Simulation summary

Formula, Symmetry, Theory, Minimum vertical band gap from one-shot GW with spin-orbit coupling [eV], Calculated minimum direct gap minus fundamental gap from G0W0 with spin-orbit coupling [eV]
CsLiTe, P4/nmm, G₀W₀@r²SCAN (with r²SCAN's spin-orbit coupling added), 3.73, 0.08
CdSbS2Br, C2/m, G₀W₀@r²SCAN (with r²SCAN's spin-orbit coupling added), 2.52, 0.02
Hg₃Te₂Se, P3₁, G₀W₀@r²SCAN (with r²SCAN's spin-orbit coupling added), 1.19, 0.01
PbHg₂CdF₆, P4/nmm, G₀W₀@r²SCAN (with r²SCAN's spin-orbit coupling added), 4.79, 0.78